Within DFT-PBEsol, chalcopyrite silver indium diselenide is found to have a formation energy of -0.4 eV/atom. Measurements on AgInSe2 (I-42d) find a formation enthalpy of -241.8 kJ/mol, or -0.6265 eV/atom.

Within DFT-r2SCAN, PtAu2In (I-4m2) is found to have a resistivity from phonons at 300 K (in the basal plane) of 13.69 μΩ cm, a resistivity from phonons at 300 K (along c) of 7.815 μΩ cm, an electron-phonon coupling constant λ of 0.415 and an electrons' mean free path at 300 K of 11.18 nm.

CdSnAsSb (R3m) (uniaxial [0001] strain of +3%) was studied in OFR2, where its theoretical band gap equals 0.0 eV.

Within rVV10, TeSbI (P3m1) is found to have a lowest optical phonon at the zone centre (negative if imaginary) of 61.83 cm⁻¹, a mean lattice thermal conductivity at 300 K of 2.019 W/(m K), a lattice thermal conductivity across the c axis at 300 K of 2.566 W/(m K) and a mean lattice thermal conductivity at 300 K with a single isotope of each element of 2.028 W/(m K).

PbH2CdO2Cl2 (P3m1) was studied in mBEEF, where its hole mass (harmonic mean over directions) equals 1.844 m_e.

HfMoSi (P-62m) was studied in DFT-HSE06, where its formation energy equals -0.7 eV/atom.

Within PBEsol0, Sr4ZnCdAs4 (Cm) is found to have a theoretical smallest direct gap of 1.782 eV.

Within DFT-PBEsol, CdZn7Se2Te6 (Pmm2) (+0.8% equibiaxial strain in (010)) is found to have an energy relative to the unstrained cell of 1.030 meV/atom and a mean in-plane stress, positive in tension of 0.755 GPa.